Simulation summary

At the LDA+U level, a silver-on-lithium substitution (Ag<sub>Li</sub>) (site 1 of 3) in NpLi<sub>3</sub>O<sub>4</sub> (Fmmm) (1 out of 12) shows a net spin moment of the cell of 8 μB and a largest spin moment on one atom of 1.710 μB.
According to r2SCAN+rVV10, a neutral Cu vacancy in CuAuF5 (C2/c) (28-atom cell) has a net spin moment of the cell of 1 μB and a largest spin moment on one atom of 0.794 μB.
According to r2SCAN, Sc substituting for Cd in CdP2 (Pna21) (1 in 16) has a net spin moment of the cell of 1 μB and a largest spin moment on one atom of 0.392 μB.
At the AK13 level, a neutral scandium vacancy (V<sub>Sc</sub>) (site 3 of 5) in AlSc<sub>5</sub>YN<sub>7</sub> (Cm) (supercell of 42 atoms) (remark: doubtful: the moment doesn't fit the electron count, so bands are partly filled on this k-mesh) shows a net spin moment of the cell of 1.254 μB and a largest spin moment on one atom of 0.554 μB.
At the LAK level, neutral antisite indium on the tantalum sublattice (In<sub>Ta</sub>) in TaInBaO<sub>5</sub> (C2/c) (supercell of 32 atoms) shows a net spin moment of the cell of 2 μB and a largest spin moment on one atom of 0.607 μB.
According to r2SCAN, a neutral H interstitial in CsHSe (R3m) (36-atom cell) has a net spin moment of the cell of 1 μB.
According to mBJ, a neutral lithium vacancy (V<sub>Li</sub>) (site 5 of 5) in Li<sub>8</sub>TeSe<sub>3</sub>O<sub>16</sub> (P2) (supercell of 28 atoms) has a net spin moment of the cell of 1 μB.
According to LDA+U, a neutral carbon vacancy (V<sub>C</sub>) in CoLiCs<sub>2</sub>C<sub>6</sub>N<sub>6</sub> (Fm-3m) (supercell of 32 atoms) has a net spin moment of the cell of 2 μB and a largest spin moment on one atom of 1.181 μB.